Computed values

Within DFT-LDA, a sheet of ZrSnSe4 (+2.4% uniaxial strain in its plane, at right angles to a shortest lattice vector) is found to have an average DOS within approximately ±0.2 eV of the Fermi level of 0.186 states/eV per atom, an energy difference ΔE with respect to the unstrained lattice of 3.469 meV/atom and a 2D uniaxial stress σ (positive in tension) of 1.235 N/m.
LiRuIn2 intermetallic (Fm-3m) was studied in PET-OMat-S (machine-learned potential), where its formation energy from the elements equals -0.13 eV/atom.
monoclinic TaTe2 (C2/m) (-1% uniaxial strain along [100]) was studied in PBE+D3(BJ), where its distance from tantalum to the furthest atom in its first coordination sphere equals 2.891 angstrom and its avg. transverse strain εT equals 0.232 %.
Within DFT (PBEsol), WS3 (tungsten sulfide) (P4/ncc) is found to have a total energy with respect to the P6/mmm structure of -272.6 meV/atom.